Simulation summary

An O atom (neighbours Ga at 1.86 Å (which has 4 O), Zn at 1.95 Å (4 O), In at 2.19 Å (5 O); H at 1.76 Å; 1.76 Å from the defect) with the most spin in its sphere at an O vacancy holding two H (charge +1; as two H on metals; the missing O was bonded to 2 In, 1 Ga and 1 Zn; nearest metals Ga at 1.7 Å, Zn at 2.0 Å, In at 2.6 Å, In at 2.9 Å and Ga at 3.1 Å) in reduced-density amorphous InGaZnO4 (ρ = 5.53 g cm⁻³) was studied in r2SCAN (remark: a learned potential made the glass; the structure isn't a minimum in HSE06; this form is never the stable one in HSE06), where its isotropic component of the ¹⁷O hyperfine tensor equals -118 MHz, its oxygen-17 principal hyperfine parameter A of smallest magnitude equals -69.0 MHz, its principal ¹⁷O HFCC (middle in magnitude) equals -71.0 MHz and its largest-magnitude ¹⁷O A-tensor principal component equals -213 MHz.

An O atom (neighbours Ga at 1.79 Å (which has 4 O), Zn at 1.93 Å (4 O), Zn at 1.98 Å (5 O); 2.39 Å from the defect) at interstitial H (charge 0; as H on metal; nearest metals Zn at 1.7 Å, Ga at 1.9 Å, Ga at 2.6 Å, Zn at 2.8 Å and Ga at 3.4 Å) in amorphous Ga-Zn oxide (Ga:Zn = 2:1) was studied in LAK on r2SCAN geometries (remark: a learned potential made the glass; the structure isn't a minimum in HSE06; this form is never the stable one in HSE06), where its isotropic component of the ¹⁷O hyperfine tensor equals -38.1 MHz, its oxygen-17 principal hyperfine parameter A of smallest magnitude equals -25.3 MHz, its principal ¹⁷O HFCC (middle in magnitude) equals -25.5 MHz and its largest-magnitude ¹⁷O A-tensor principal component equals -63.5 MHz.

Within HSE06 on r2SCAN geometries, an O atom (neighbours Zn at 1.94 Å (which has 3 O), Zn at 1.98 Å (4 O), Zn at 2.01 Å (4 O), Zn at 2.04 Å (4 O); 2.43 Å from the defect) at an O vacancy holding two H (charge +1; as two H on metals; the missing O was bonded to 2 Ga and 1 Zn; nearest metals Ga at 1.7 Å, Zn at 1.8 Å, Ga at 2.9 Å, Zn at 3.5 Å and Zn at 3.5 Å) in amorphous Ga-Zn oxide (Ga:Zn = 1:5) (remark: a learned potential made the glass; this form is never the stable one in HSE06) is found to have an isotropic component of the ¹⁷O hyperfine tensor of -41.0 MHz, an oxygen-17 principal hyperfine parameter A of smallest magnitude of -20.3 MHz, a principal ¹⁷O HFCC (middle in magnitude) of -20.4 MHz and a largest-magnitude ¹⁷O A-tensor principal component of -82.2 MHz.

Within LAK on r2SCAN geometries, an O atom (neighbours Ga at 1.86 Å (which has 4 O), In at 2.14 Å (5 O), In at 2.24 Å (7 O), In at 2.26 Å (4 O); 2.97 Å from the defect) at an O vacancy (charge +1; the missing O was bonded to 2 In and 1 Ga; nearest metals In at 1.8 Å, In at 2.1 Å, Ga at 2.6 Å, Ga at 3.2 Å and Ga at 3.4 Å) in non-crystalline In-Ga oxide of metal composition In:Ga = 2:1 (remark: not checked against measurements; a learned potential made the glass; this form is never the stable one in HSE06) is found to have an isotropic component of the ¹⁷O hyperfine tensor of -45.5 MHz, an oxygen-17 principal hyperfine parameter A of smallest magnitude of -37.9 MHz, a principal ¹⁷O HFCC (middle in magnitude) of -38.2 MHz and a largest-magnitude ¹⁷O A-tensor principal component of -60.2 MHz.

Within HSE06 on r2SCAN geometries, an O atom (neighbours Ga at 1.83 Å (which has 4 O), Ga at 1.86 Å (3 O), Zn at 1.99 Å (4 O); 3.2 Å from the defect) at an O vacancy holding one H (charge 0; as H on metal; the missing O was bonded to 3 Ga; nearest metals Ga at 1.8 Å, Ga at 1.8 Å, Ga at 2.0 Å, Ga at 3.5 Å and Zn at 3.5 Å) in non-crystalline In–Ga–Zn oxide with [In]:[Ga]:[Zn] = 1:3:2 (remark: not checked against measurements; a learned potential made the glass; it may ionize in a larger cell; this form is never the stable one in HSE06) is found to have an isotropic component of the ¹⁷O hyperfine tensor of -68.6 MHz, an oxygen-17 principal hyperfine parameter A of smallest magnitude of -60.4 MHz, a principal ¹⁷O HFCC (middle in magnitude) of -60.8 MHz and a largest-magnitude ¹⁷O A-tensor principal component of -84.7 MHz.

An O atom (neighbours Ga at 1.80 Å (which has 3 O), Ga at 1.91 Å (5 O), In at 2.28 Å (6 O); 2.0 Å from the defect) at an O vacancy (charge +1; the missing O was bonded to 3 Ga; nearest metals Ga at 1.7 Å, Ga at 1.9 Å, Ga at 2.2 Å, Ga at 3.4 Å and Ga at 3.5 Å) in non-crystalline In-Ga oxide of metal composition In:Ga = 1:5 was studied in r2SCAN (remark: not checked against measurements; a learned potential made the glass; this form is never the stable one in HSE06), where its isotropic component of the ¹⁷O hyperfine tensor equals -39.6 MHz, its oxygen-17 principal hyperfine parameter A of smallest magnitude equals -25.9 MHz, its principal ¹⁷O HFCC (middle in magnitude) equals -26.4 MHz and its largest-magnitude ¹⁷O A-tensor principal component equals -66.5 MHz.

An O atom (neighbours Zn at 1.97 Å (which has 4 O), Zn at 1.98 Å (4 O), In at 2.14 Å (5 O), In at 2.22 Å (5 O); 2.64 Å from the defect) at interstitial H (charge 0; as H on metal; nearest metals Zn at 1.7 Å, In at 2.4 Å, Zn at 3.0 Å, In at 3.2 Å and Zn at 3.2 Å) in non-crystalline In–Ga–Zn oxide with [In]:[Ga]:[Zn] = 4:2:3 was studied in r2SCAN (remark: a learned potential made the glass; the structure isn't a minimum in HSE06; this form is never the stable one in HSE06), where its isotropic component of the ¹⁷O hyperfine tensor equals -20.2 MHz, its oxygen-17 principal hyperfine parameter A of smallest magnitude equals -7.7 MHz, its principal ¹⁷O HFCC (middle in magnitude) equals -7.9 MHz and its largest-magnitude ¹⁷O A-tensor principal component equals -45.0 MHz.

An O atom (neighbours Ga at 1.91 Å (which has 4 O), Zn at 2.00 Å (4 O), Zn at 2.03 Å (4 O), In at 2.27 Å (4 O); 2.77 Å from the defect) at an O vacancy (charge +1; the missing O was bonded to 1 In and 2 Zn; nearest metals Zn at 2.0 Å, Zn at 2.3 Å, In at 2.3 Å, Ga at 3.3 Å and Ga at 3.5 Å) in amorphous In-Ga-Zn oxide (In:Ga:Zn = 1:1:2) was studied in HSE06 on r2SCAN geometries (remark: not checked against measurements; a learned potential made the glass; it may ionize in a larger cell; this form is never the stable one in HSE06), where its isotropic component of the ¹⁷O hyperfine tensor equals -129 MHz, its oxygen-17 principal hyperfine parameter A of smallest magnitude equals -121 MHz, its principal ¹⁷O HFCC (middle in magnitude) equals -122 MHz and its largest-magnitude ¹⁷O A-tensor principal component equals -142 MHz.